{"formula": "titanium orthosilicate", "sg": "F4̄3m", "xc": "PBE", "modulus of rigidity (Hill average) [GPa]": 26.04, "Hill-averaged Young's modulus [GPa]": 72.49, "Voigt-Reuss-Hill Poisson ratio ν_VRH": 0.392, "longitudinal sound velocity vl (polycrystalline) [km/s]": 8.890, "speed of sound (shear waves, polycrystal) [km/s]": 3.748}
{"formula": "NiMgTi2O6", "sg": "R3", "xc": "CHGNet 0.3.0 (machine-learned potential)", "modulus of rigidity (Hill average) [GPa]": 57.79, "Hill-averaged Young's modulus [GPa]": 152.9, "elastic stiffness coefficient c11 [GPa]": 248.5, "elastic stiffness coefficient c12 [GPa]": 124.1, "elastic stiffness coefficient c13 [GPa]": 93.75, "elastic stiffness coefficient c33 [GPa]": 191.6}
{"formula": "2H-carborundum", "xc": "PBE+D4", "modulus of rigidity (Hill average) [GPa]": 194.6, "Hill-averaged Young's modulus [GPa]": 451.0, "total energy with respect to the R3̄m structure [meV per atom]": -352.7, "Voigt-Reuss-Hill Poisson ratio ν_VRH": 0.159, "hardness (Vickers, empirical estimate) [GPa]": 29.39, "measured": "SiC (4H, P63mc): Poisson's ratio 0.14; SiC (phase not stated): shear modulus 186 GPa; SiC (α (hexagonal), P63mc): Young's modulus 440 GPa; SiC (α, P63mc): Vickers hardness 24 GPa (298 K, approximate value, micro Vickers indentation)"}
{"formula": "Ga4P2AsSb", "sg": "R3m", "xc": "MACE-MPA-0+D3(BJ) (machine-learned potential)", "remark": "doubtful: the cell is unstable against strain in DFT", "modulus of rigidity (Hill average) [GPa]": 33.71, "Hill-averaged Young's modulus [GPa]": 87.22, "elastic stiffness coefficient c11 [GPa]": 116.6, "elastic stiffness coefficient c12 [GPa]": 45.17, "elastic stiffness coefficient c13 [GPa]": 43.73, "elastic stiffness coefficient c33 [GPa]": 136.7}
{"formula": "Cd₂BeS₂Se", "sg": "P3m1", "xc": "PBE", "modulus of rigidity (Hill average) [GPa]": 13.04, "Hill-averaged Young's modulus [GPa]": 36.25, "elastic stiffness coefficient c11 [GPa]": 62.96, "elastic stiffness coefficient c12 [GPa]": 48.30, "elastic stiffness coefficient c13 [GPa]": 40.45}
{"formula": "MgCu₂CoO₄", "sg": "Pm", "xc": "SevenNet-l3i5 (machine-learned potential)", "modulus of rigidity (Hill average) [GPa]": 18.34, "Hill-averaged Young's modulus [GPa]": 51.46, "highest zone-center phonon frequency of the computed cell [cm-1]": 504.9, "Voigt-Reuss-Hill Poisson ratio ν_VRH": 0.403, "longitudinal sound velocity vl (polycrystalline) [km/s]": 4.865, "speed of sound (shear waves, polycrystal) [km/s]": 1.963}
{"formula": "zincblende SiGe", "sg": "F4̄3m", "xc": "LDA", "modulus of rigidity (Hill average) [GPa]": 62.58, "Hill-averaged Young's modulus [GPa]": 151.1}
{"formula": "Al₄PAs₂Sb", "sg": "Pm", "xc": "PET-OMAD-S (machine-learned potential)", "modulus of rigidity (Hill average) [GPa]": 33.96, "Hill-averaged Young's modulus [GPa]": 86.87}
{"formula": "ThCu₂H₂", "sg": "P6/mmm", "xc": "SevenNet-0 (machine-learned potential)", "modulus of rigidity (Hill average) [GPa]": 32.77, "Hill-averaged Young's modulus [GPa]": 90.47, "elastic stiffness coefficient c11 [GPa]": 176.6, "elastic stiffness coefficient c12 [GPa]": 98.20, "elastic stiffness coefficient c13 [GPa]": 106.3, "elastic stiffness coefficient c33 [GPa]": 159.0}
{"formula": "RbB₃C₅", "sg": "Amm2", "xc": "SevenNet-l3i5 (machine-learned potential)", "modulus of rigidity (Hill average) [GPa]": 32.93, "Hill-averaged Young's modulus [GPa]": 87.48}
{"formula": "Ta₃Nb₃Sb₂", "sg": "Pmm2", "xc": "PET-OMat-S (machine-learned potential)", "modulus of rigidity (Hill average) [GPa]": 70.15, "Hill-averaged Young's modulus [GPa]": 184.6}
{"formula": "PbSrGe₂O₆", "sg": "P4/mmm", "xc": "r2SCAN", "modulus of rigidity (Hill average) [GPa]": 128.2, "Hill-averaged Young's modulus [GPa]": 314.8, "elastic stiffness coefficient c11 [GPa]": 316.3, "elastic stiffness coefficient c12 [GPa]": 131.1, "elastic stiffness coefficient c13 [GPa]": 131.7}
{"formula": "CdZn₃O₄", "sg": "I4̄2m", "xc": "PBEsol", "modulus of rigidity (Hill average) [GPa]": 31.76, "Hill-averaged Young's modulus [GPa]": 88.28, "elastic stiffness coefficient c11 [GPa]": 157.0, "elastic stiffness coefficient c12 [GPa]": 124.0, "elastic stiffness coefficient c13 [GPa]": 123.1}
{"formula": "vacancy-ordered double perovskite cesium hexaiodoplatinate", "xc": "MACE-MPA-0+D3(BJ) (machine-learned potential)", "modulus of rigidity (Hill average) [GPa]": 5.81, "Hill-averaged Young's modulus [GPa]": 14.92, "elastic stiffness coefficient c11 [GPa]": 16.70, "elastic stiffness coefficient c12 [GPa]": 8.88, "elastic stiffness coefficient c44 [GPa]": 7.59, "Voigt-Reuss-Hill Poisson ratio ν_VRH": 0.283}
{"formula": "Zn₂STe", "sg": "P3m1", "xc": "PBEsol", "modulus of rigidity (Hill average) [GPa]": 27.07, "Hill-averaged Young's modulus [GPa]": 70.66, "elastic stiffness coefficient c11 [GPa]": 98.24, "elastic stiffness coefficient c12 [GPa]": 43.47, "elastic stiffness coefficient c13 [GPa]": 36.51}
{"formula": "SnSiGe2", "sg": "P-4m2", "xc": "PBEsol", "modulus of rigidity (Hill average) [GPa]": 40.20, "Hill-averaged Young's modulus [GPa]": 99.63, "elastic stiffness coefficient c11 [GPa]": 121.3, "elastic stiffness coefficient c12 [GPa]": 26.49, "elastic stiffness coefficient c13 [GPa]": 43.33, "elastic stiffness coefficient c33 [GPa]": 104.2}